| crystal | symmetry | system | theory | remark | result |
|---|---|---|---|---|---|
| tetragonal ordered InAs$_{0.2}$Sb$_{0.8}$(100) surface | I$\bar{4}$ | 5.1 Å film | r²SCAN+D4 | - | surface energy γ 0.81 J/m² |
| SnPtS2Te2 | Imm2 | (110) surface, 10.8 Å film | HSE06 | doubtful: it includes the strain energy of another functional's geometry | surface energy γ 0.46 J/m² |
| cubic Cs$_2$KInCl$_6$(110) surface | Fm$\bar{3}$m | 7.7 Å film | HSE06 | - | ionization energy 7.43 eV |
| rhombohedral AuCrTe$_2$ | R$\bar{3}$m | - | OFR2 | - | calculated band gap 0.00 eV |